Rb$_{2}$NaLaBr$_{6}$ in P2$_{1}$/c; r2SCAN+rVV10 shifted to the HSE06 gap; long-wavelength index of refraction 1.71; electronic contribution to the dielectric constant 2.91; n at 589 nm 1.74; long-wavelength birefringence 0.006; birefringence at 589 nm 0.006; Abbe no. 36
olivine LiInGeO$_{4}$; r2SCAN shifted to the HSE06 gap; long-wavelength index of refraction 1.81; electronic contribution to the dielectric constant 3.26; n at 589 nm 1.83; long-wavelength birefringence 0.039; birefringence at 589 nm 0.039; Abbe no. 40
Fr2LiSbBr6 in Fm-3m; r2SCAN+rVV10 shifted to the HSE06 gap; long-wavelength index of refraction 2.07; electronic contribution to the dielectric constant 4.28; n at 589 nm 2.19; Abbe no. 11; absorption threshold for vertical transitions at α = 1 μm⁻¹ 3.46 eV; computed energy difference ΔE (absorption onset minus band gap) 0.46 eV
PrPS4 in I41/acd; r2SCAN shifted to the HSE06 gap; long-wavelength index of refraction 2.32; electronic contribution to the dielectric constant 5.36; n at 589 nm 2.42; long-wavelength birefringence 0.037; birefringence at 589 nm 0.043; Abbe no. 17
Rb$_{3}$CoO$_{3}$ in P6$_{3}$/m; r2SCAN+U shifted to the HSE06 gap; long-wavelength index of refraction 1.70; electronic contribution to the dielectric constant 2.89; n at 589 nm 1.75; long-wavelength birefringence 0.158; birefringence at 589 nm 0.195; Abbe no. 18
KScSe$_{4}$ in P4/nbm; r2SCAN+rVV10 shifted to the HSE06 gap; long-wavelength index of refraction 2.80; electronic contribution to the dielectric constant 7.85; n at 589 nm 3.25; long-wavelength birefringence 0.726; birefringence at 589 nm 1.113; absorption threshold for vertical transitions at α = 1 μm⁻¹ 2.31 eV
Ba$_{2}$PtPuO$_{6}$ in C2/m; r2SCAN shifted to the HSE06 gap; long-wavelength index of refraction 2.71; electronic contribution to the dielectric constant 7.36; n at 589 nm 2.44; long-wavelength birefringence 0.698; birefringence at 589 nm 0.624; absorption threshold for vertical transitions at α = 1 μm⁻¹ 1.14 eV
FeIn(BO$_{3}$)$_{2}$ in R$\bar{3}$; r2SCAN+U shifted to the HSE06 gap; long-wavelength index of refraction 1.90; electronic contribution to the dielectric constant 3.63; n at 589 nm 1.95; long-wavelength birefringence 0.088; birefringence at 589 nm 0.096; Abbe no. 25
CsKZn2Cl6 in C2/c; r2SCAN+rVV10 shifted to the HSE06 gap; long-wavelength index of refraction 1.62; electronic contribution to the dielectric constant 2.63; n at 589 nm 1.64; long-wavelength birefringence 0.017; birefringence at 589 nm 0.017; Abbe no. 46
Cu$_{2}$MnI$_{4}$ in P$\bar{4}$2m; r2SCAN+U+rVV10 shifted to the HSE06 gap; long-wavelength index of refraction 2.17; electronic contribution to the dielectric constant 4.70; n at 589 nm 2.27; long-wavelength birefringence 0.002; birefringence at 589 nm 0.003; Abbe no. 15
Na$_{3}$In$_{3}$VCl$_{8}$ in R$\bar{3}$m; r2SCAN+U+rVV10 shifted to the HSE06 gap; long-wavelength index of refraction 1.91; electronic contribution to the dielectric constant 3.65; n at 589 nm 1.99; long-wavelength birefringence 0.039; birefringence at 589 nm 0.020; absorption threshold for vertical transitions at α = 1 μm⁻¹ 2.86 eV
RbLiZnTe$_{2}$ in I$\bar{4}$m2; r2SCAN+rVV10 shifted to the HSE06 gap; long-wavelength index of refraction 2.39; electronic contribution to the dielectric constant 5.71; n at 589 nm 2.59; long-wavelength birefringence 0.028; birefringence at 589 nm 0.041; absorption threshold for vertical transitions at α = 1 μm⁻¹ 2.56 eV
BiCrPaO$_{5}$ in C2/c; r2SCAN+U shifted to the HSE06 gap; long-wavelength index of refraction 2.68; electronic contribution to the dielectric constant 7.16; n at 589 nm 2.00; long-wavelength birefringence 0.393; birefringence at 589 nm 0.668; absorption threshold for vertical transitions at α = 1 μm⁻¹ 0.89 eV
barium yttrium oxide (BaY$_{2}$O$_{4}$) in Cmcm; r2SCAN shifted to the HSE06 gap; long-wavelength index of refraction 1.94; electronic contribution to the dielectric constant 3.76; n at 589 nm 1.97; long-wavelength birefringence 0.045; birefringence at 589 nm 0.050; Abbe no. 41
Tl$_{5}$Se$_{2}$I in I4/mcm; r2SCAN+rVV10 shifted to the HSE06 gap; long-wavelength index of refraction 3.36; electronic contribution to the dielectric constant 11.3; n at 589 nm 4.27; long-wavelength birefringence 0.066; birefringence at 589 nm 0.607; absorption threshold for vertical transitions at α = 1 μm⁻¹ 1.18 eV
Sc3NaCs2F12 in R-3m; r2SCAN shifted to the HSE06 gap; long-wavelength index of refraction 1.44; electronic contribution to the dielectric constant 2.08; n at 589 nm 1.45; long-wavelength birefringence 0.039; birefringence at 589 nm 0.042; Abbe no. 81